First-principles data

formula, space group, system, method, result, measured
Ruddlesden-Popper Ba2SnO4, -, "Na substitutional on Ba (Na_Ba), 1/10 substitution", r2SCANh, theoretical width of the largest electronic gap close to EF 4.056 eV; theoretical energy gap between occupied and unoccupied states 0.000 eV; total spin moment per cell 1 μ_B; largest local magnetic moment (spin contribution) 0.168 μ_B, -
GaP, P42/mnm, -, HSE, theoretical width of the largest electronic gap close to EF 1.879 eV; theoretical energy gap between occupied and unoccupied states 1.879 eV, "GaP (phase not stated): band gap 2.32 eV (77 K, indirect)"
As3 Cs2, "Fmmm, #69", -, HSE, theoretical width of the largest electronic gap close to EF 0.996 eV; theoretical energy gap between occupied and unoccupied states 0.996 eV, -
KCN4HO5, "Cc, #9", -, GGA-PBEsol, theoretical width of the largest electronic gap close to EF 2.895 eV; theoretical energy gap between occupied and unoccupied states 2.895 eV, -